compound  symmetry  system  functional  remark  result
Nb8Sn  I4/mmm  -  PET-OMat-S (machine-learned potential)  -  volume 19 Å³ per atom
Cd6SSe2Te3  Pmm2  Sb-for-Se substitution, 1 of 4 replaced  DFT (r2SCAN)  -  substitution energy 2.1 eV
AlBiO4  Cmmm  -  r2SCAN+D3(BJ)-ATM  -  formation energy -1.9 eV per atom
Ta3V2Mo3  Immm  (010) surface, 4.5 Å film  DFT (r2SCAN)  -  density of states within about 0.2 eV of the Fermi level 1.228 states/eV per atom
PtPd2Au  C2/m  -  hybrid DFT (HSE06)  -  density of states within about 0.2 eV of the Fermi level 0.894 states/eV per atom; mean Fermi velocity 4.150 10⁵ m/s
Pb7SnSe8  P-1  neutral Pb vacancy (site 3 of 4), 32-atom cell, from the pure elements  OFR2  doubtful: it includes the strain energy of another functional's geometry  formation energy 1.6 eV
CsRbVF2Br4  I-4m2  -  hybrid DFT (HSE06)  -  density 3.506 g/cm³; mean distance to the nearest neighbour 2.530 Å; lattice constant a 7.747 Å; lattice constant c 9.893 Å; mean distance from Rb to its 12 nearest neighbours 3.777 Å; mean distance from Cs to its 12 nearest neighbours 3.777 Å
PtAlO4  I4_1md  -  r2SCAN+SOC  doubtful: the average over energy may be far from the value at the Fermi level itself, and can even change the other way  density of states within about 0.4 eV of the Fermi level 0.416 states/eV per atom
Li5HF4  R-3m  Zn substituting for Li (site 2 of 3), 1 in 20  DFT-PBEsol  doubtful: the moment doesn't fit the electron count, so bands are partly filled on this k-mesh  net spin moment of the cell 0.875 μB; largest spin moment on one atom 0.073 μB
ScZrRuGa  P4mm  neutral Ru vacancy, simulation box of 32 atoms  DFT-PBEsol  -  density of states within about 0.4 eV of the Fermi level 0.445 states/eV per atom
Al2PN  P4/mmm  -  hybrid DFT (HSE06)  doubtful: it includes the strain energy of another functional's geometry  energy of mixing from AlN and AlP in the Fm-3m structure 659.5 meV/atom
InAl3B4As8  Cm  P-for-As substitution (site 7 of 8), 1 of 24 replaced  DFT (r2SCAN)  -  lattice constant a 6.450 Å; lattice constant b 3.724 Å; lattice constant c 25.08 Å; mean distance from the doped site to its nearest neighbour 1.978 Å; change in volume per atom -0.556 %
LiLuC2O6  R-3  Ti-for-Lu substitution, 1 of 4 replaced  LDA+U  -  net spin moment of the cell 0.999 μB; largest spin moment on one atom 0.940 μB
KSnFI2  P2_1/m  2D slab, 2 layers thick  HSE06+D3  -  mean distance to the nearest neighbour 2.655 Å; height between the outermost atoms 15.26 Å; mean spacing of the layers 8.783 Å
ScZrPd4Ga2  P-6m2  Au-for-Pd substitution (next to 3 Ga, 4 Pd, 3 Sc and 1 Zr), 1 of 16 replaced  DFT-PBEsol  -  substitution energy 0.3 eV
TiAl6 (1 0 0) surface  C2/m  4.7 Å thick film  TM  -  work function 3.9 eV